Calculated properties

gaseous Rh(thd)(CO)2, name: dicarbonyl(2,2,6,6-tetramethyl-3,5-heptanedionato)rhodium / G0W0@ωB97X-D3(BJ)//ωB97X-D3(BJ) (remark: not checked against measurements) / binding energy of occupied level 31, counted from the highest, with levels of like energy grouped 19.2 eV / binding energy of occupied level 32, counted from the highest, with levels of like energy grouped 19.5 eV / binding energy of occupied level 33, counted from the highest, with levels of like energy grouped 20.9 eV / binding energy of occupied level 34, counted from the highest, with levels of like energy grouped 22.4 eV / binding energy of occupied level 35, counted from the highest, with levels of like energy grouped 23.7 eV / binding energy of occupied level 36, counted from the highest, with levels of like energy grouped 25.8 eV
gaseous Cu(nacnac)(N2), name: (N,N'-dimethyl-2,4-pentanediiminato)(dinitrogen)copper / G0W0@ωB97X-D3(BJ)//ωB97X-D3(BJ) (remark: not checked against measurements) / binding energy of occupied level 31, counted from the highest, with levels of like energy grouped 35.1 eV